Relaxed structures from a DFT study of these cases:
- tris(methylcyclopentadienyl)yttrium adsorbed on bare TiN(100)
- the reaction Y(MeCp)3 → Y(MeCp)2* + MeCp* (Y(MeCp)3 = tris(methylcyclopentadienyl)yttrium) on bare TiN(100)
- the reaction Y(MeCp)3 → C18H20Y* + H* (by C-H scission, on the surface's metal atoms; Y(MeCp)3 = tris(methylcyclopentadienyl)yttrium) on bare TiN(100)
- the reaction Y(MeCp)3 → C18H20Y* + H* (by C-H scission, with the H going to the surface's N; Y(MeCp)3 = tris(methylcyclopentadienyl)yttrium) on bare TiN(100)

They can include metastable forms and reference structures, such as a clean host or a free molecule. Learned potentials proposed many of the starting structures, and made any amorphous part.

A slab (C18H21N52Ti52Y, net moment 1 μB), relaxed in r2SCAN+rVV10 with the first 52 atoms held:
144
Lattice="10.77 0 0 0 10.77 0 0 0 30" pbc="T T F"
N 0 0 6
Ti 2.071 0.414 6
N 4.142 0.828 6
Ti 6.214 1.243 6
N 8.285 1.657 6
Ti 10.356 2.071 6
N 1.657 2.485 6
Ti 3.728 2.9 6
N 5.799 3.314 6
Ti 7.87 3.728 6
N 9.942 4.142 6
Ti 1.243 4.557 6
N 3.314 4.971 6
Ti 5.385 5.385 6
N 7.456 5.799 6
Ti 9.527 6.214 6
N 0.828 6.628 6
Ti 2.9 7.042 6
N 4.971 7.456 6
Ti 7.042 7.87 6
N 9.113 8.285 6
Ti 0.414 8.699 6
N 2.485 9.113 6
Ti 4.557 9.527 6
N 6.628 9.942 6
Ti 8.699 10.356 6
Ti 0 0 8.112
N 2.071 0.414 8.112
Ti 4.142 0.828 8.112
N 6.214 1.243 8.112
Ti 8.285 1.657 8.112
N 10.356 2.071 8.112
Ti 1.657 2.485 8.112
N 3.728 2.9 8.112
Ti 5.799 3.314 8.112
N 7.87 3.728 8.112
Ti 9.942 4.142 8.112
N 1.243 4.557 8.112
Ti 3.314 4.971 8.112
N 5.385 5.385 8.112
Ti 7.456 5.799 8.112
N 9.527 6.214 8.112
Ti 0.828 6.628 8.112
N 2.9 7.042 8.112
Ti 4.971 7.456 8.112
N 7.042 7.87 8.112
Ti 9.113 8.285 8.112
N 0.414 8.699 8.112
Ti 2.485 9.113 8.112
N 4.557 9.527 8.112
Ti 6.628 9.942 8.112
N 8.699 10.356 8.112
N 0.002 0.001 10.248
Ti 2.068 0.417 10.184
N 4.144 0.83 10.247
Ti 6.217 1.263 10.231
Ti 10.352 2.067 10.248
Ti 3.73 2.889 10.232
Ti 1.241 4.548 10.224
N 3.314 4.968 10.242
Ti 5.399 5.369 10.232
N 7.457 5.791 10.249
Ti 9.518 6.202 10.235
N 0.826 6.626 10.239
Ti 2.896 7.046 10.219
N 4.968 7.456 10.233
Ti 7.045 7.854 10.221
N 9.116 8.288 10.238
Ti 0.423 8.707 10.228
N 2.486 9.115 10.244
Ti 4.544 9.541 10.224
N 6.627 9.944 10.236
Ti 8.706 10.377 10.232
N 8.284 1.663 10.253
N 1.655 2.485 10.252
N 5.8 3.314 10.256
Ti 7.863 3.725 10.348
N 9.939 4.137 10.267
N 2.084 0.406 12.21
Ti 3.298 4.972 12.234
Ti 0.838 6.644 12.232
Ti 4.945 7.462 12.216
Ti 9.127 8.297 12.221
Ti 6.61 9.939 12.217
Ti 4.115 0.813 12.287
Ti 8.299 1.623 12.296
Ti 1.669 2.452 12.296
Ti 5.74 3.3 12.308
Ti 9.992 4.146 12.266
Ti 7.446 5.832 12.292
N 7.037 7.891 12.34
Ti 2.49 9.138 12.28
Ti 0.05 10.769 12.289
N 6.201 1.224 12.361
N 10.361 2.068 12.375
N 3.722 2.911 12.359
N 1.242 4.556 12.403
N 5.364 5.401 12.361
N 9.535 6.227 12.386
N 2.898 7.043 12.383
N 0.414 8.692 12.361
N 4.568 9.517 12.356
N 8.706 10.339 12.361
N 7.87 3.729 12.574
H 7.109 7.001 14.246
H 8.66 0.568 14.313
H 6.023 0.758 14.847
C 1.594 1.452 14.843
H 9.918 6.614 14.838
C 0.981 0.171 14.88
C 2.995 1.265 14.909
H 1.077 2.407 14.897
H 0.956 8.076 14.893
H 3.737 2.052 14.963
Y 7.513 3.654 14.994
C 7.097 6.27 15.049
C 2.003 9.961 14.986
C 3.242 10.647 14.986
H 10.696 10.741 15.042
C 8.204 1.151 15.106
H 4.204 10.175 15.137
H 4.946 5.668 15.153
H 2.693 7.922 15.191
C 1.81 8.531 15.4
C 6.829 1.14 15.454
C 5.929 5.671 15.602
C 9.533 6.683 15.859
C 8.17 6.083 15.965
H 9.507 7.746 16.125
C 8.915 1.759 16.185
H 9.989 1.849 16.266
H 10.244 6.197 16.529
H 1.616 8.464 16.477
C 6.698 1.744 16.718
C 6.286 5.093 16.832
C 7.668 5.344 17.049
C 7.99 2.093 17.192
H 5.77 1.877 17.258
H 5.627 4.551 17.495
H 8.241 5.055 17.916
C 8.318 2.549 18.576
H 9.262 3.094 18.613
H 7.534 3.18 18.997
H 8.419 1.681 19.234

A slab (C18H21N52Ti52Y), relaxed in r2SCAN+rVV10 with the first 52 atoms held:
144
Lattice="10.77 0 0 0 10.77 0 0 0 30" pbc="T T F"
N 0 0 6
Ti 2.071 0.414 6
N 4.142 0.828 6
Ti 6.214 1.243 6
N 8.285 1.657 6
Ti 10.356 2.071 6
N 1.657 2.485 6
Ti 3.728 2.9 6
N 5.799 3.314 6
Ti 7.87 3.728 6
N 9.942 4.142 6
Ti 1.243 4.557 6
N 3.314 4.971 6
Ti 5.385 5.385 6
N 7.456 5.799 6
Ti 9.527 6.214 6
N 0.828 6.628 6
Ti 2.9 7.042 6
N 4.971 7.456 6
Ti 7.042 7.87 6
N 9.113 8.285 6
Ti 0.414 8.699 6
N 2.485 9.113 6
Ti 4.557 9.527 6
N 6.628 9.942 6
Ti 8.699 10.356 6
Ti 0 0 8.112
N 2.071 0.414 8.112
Ti 4.142 0.828 8.112
N 6.214 1.243 8.112
Ti 8.285 1.657 8.112
N 10.356 2.071 8.112
Ti 1.657 2.485 8.112
N 3.728 2.9 8.112
Ti 5.799 3.314 8.112
N 7.87 3.728 8.112
Ti 9.942 4.142 8.112
N 1.243 4.557 8.112
Ti 3.314 4.971 8.112
N 5.385 5.385 8.112
Ti 7.456 5.799 8.112
N 9.527 6.214 8.112
Ti 0.828 6.628 8.112
N 2.9 7.042 8.112
Ti 4.971 7.456 8.112
N 7.042 7.87 8.112
Ti 9.113 8.285 8.112
N 0.414 8.699 8.112
Ti 2.485 9.113 8.112
N 4.557 9.527 8.112
Ti 6.628 9.942 8.112
N 8.699 10.356 8.112
N 10.769 0.004 10.245
Ti 2.063 0.444 10.228
N 4.139 0.829 10.246
Ti 6.209 1.244 10.233
N 8.29 1.661 10.249
Ti 10.378 2.096 10.233
N 1.655 2.485 10.246
Ti 3.694 2.895 10.22
N 5.799 3.314 10.246
Ti 7.898 3.729 10.229
N 9.944 4.142 10.239
Ti 1.231 4.524 10.233
N 3.311 4.967 10.247
Ti 5.388 5.382 10.23
N 7.459 5.798 10.245
Ti 9.535 6.192 10.23
N 0.83 6.62 10.248
Ti 2.897 7.033 10.236
N 4.97 7.453 10.244
Ti 7.042 7.872 10.23
N 9.115 8.284 10.243
Ti 0.416 8.698 10.227
N 2.483 9.117 10.246
Ti 4.554 9.526 10.232
N 6.627 9.943 10.244
Ti 8.698 10.365 10.228
Ti 4.138 0.836 12.247
Ti 5.805 3.314 12.235
Ti 7.459 5.797 12.242
Ti 0.826 6.634 12.247
Ti 4.97 7.452 12.243
Ti 9.113 8.288 12.238
Ti 2.486 9.106 12.24
Ti 6.627 9.945 12.244
Ti 0.001 10.767 12.239
Ti 8.277 1.657 12.253
N 10.355 2.058 12.342
N 3.747 2.899 12.319
N 1.251 4.568 12.324
Ti 3.317 4.959 12.253
N 9.523 6.226 12.347
N 2.068 0.41 12.37
N 6.21 1.243 12.386
N 7.862 3.726 12.358
Ti 9.945 4.145 12.384
N 5.388 5.381 12.389
N 2.9 7.04 12.388
N 7.042 7.871 12.387
N 0.413 8.699 12.387
N 4.554 9.525 12.387
N 8.698 10.355 12.378
Ti 1.646 2.484 12.535
H 9.943 4.203 14.176
C 1.809 2.715 14.597
H 9.333 1.102 14.706
H 2.484 4.857 14.761
H 10.303 6.913 14.757
H 7.569 3.158 14.932
H 2.179 7.161 15.122
C 2.319 3.892 15.236
H 1.335 0.736 15.512
C 9.057 1.631 15.611
C 1.691 1.752 15.639
C 8.127 2.696 15.734
C 10.354 6.517 15.765
Y 10.597 3.765 16.122
H 8.227 5.979 16.176
C 2.077 7.027 16.204
C 9.251 6.039 16.515
H 2.911 6.407 16.538
C 2.494 3.644 16.611
C 0.744 6.451 16.559
H 2.207 8.013 16.664
C 9.587 1.372 16.89
C 2.084 2.311 16.875
H 10.299 0.599 17.138
C 8.094 3.079 17.086
H 2.876 4.33 17.354
H 7.485 3.868 17.502
C 9.013 2.282 17.809
C 9.738 5.66 17.781
C 0.366 5.883 17.799
C 2.199 1.607 18.19
H 1.508 0.766 18.262
H 3.209 1.21 18.329
H 9.152 5.276 18.602
H 1.021 5.721 18.644
H 2.001 2.279 19.028
C 9.22 2.278 19.291
H 10.224 1.94 19.556
H 9.074 3.269 19.726
H 8.512 1.604 19.783
